Calculated properties

second transition state in the aqueous cleavage of the Hf-N bond of Hf(OH)3-NH2 (a cluster model of the oxidised surface of a nitride of Hf) by HF2⁻, 3 further explicit waters, etchant at 1 mol/L, a path on which the metal first binds the new group; at this point: Hf-F forms; ωB97M-V/SMD//B3LYP-D4; Hf-F Wiberg bond order (forming bond): 0.12